{"compound": "amorphous InGaZnO4", "system": "O atom (bonded to 1 In, 1 Ga and 1 Zn; 3.69 Å from the defect) at an O vacancy holding two H (charge +2; as one H on metal and a hydroxyl; the missing O was bonded to 3 In and 1 Zn; nearest metals Zn at 1.7 Å, In at 2.2 Å, In at 2.3 Å, In at 2.5 Å and Zn at 3.0 Å)", "method": "DFT (r2SCAN)", "remark": "such values missed their lab check; a learned potential made the glass", "C_Q (e²qQ/h) of ¹⁷O [MHz]": 5.59, "asymmetry ηQ of the quadrupole coupling tensor": 0.80}
{"compound": "dried non-crystalline SiO2 with strained, surface-exposed Si and free OH at an areal density of 1.4 nm⁻²", "system": "C atom (in CO; bonded to O, and to O and Si of the surface) of reacted CO (inserted into a surface Si-O bond), surface coverage 0.69 nm⁻²", "method": "PBEsol ΔSCF on r2SCAN+rVV10 geometries", "remark": "its lab check passed, but had no case like this; one small patch, and a learned potential made the glass; the surface is metastable, as it has a lower form; other products may be lower; less sure, as electrons probably drifted into a level that the hole pulls down", "C 1s XPS binding energy referred to the vacuum level of the surface before adsorption and calibrated to a single measured peak [eV]": 294.34}